First-principles data

Q: What does r²SCAN+rVV10 give for the reaction NH2* → NH2(g) (desorption of a radical) at a surface C atom on otherwise H-saturated 4H-SiC(000-1) (neighbouring C site occupied by H, cell area 0.98 nm²)?
A: The length of the C-N bond before it breaks is 1.50 Å.